r2SCAN+rVV10 gives SiH4 adsorbed on GaAs(100)-(2×2), ending in As-S pairs (associative (non-dissociative) adsorption at 0.78 nm⁻²) a nearest nonbonded approach of adsorbate Si to surface As of 3.67 Å and a maximum change in Si–H bond length upon adsorption of 0.008 Å.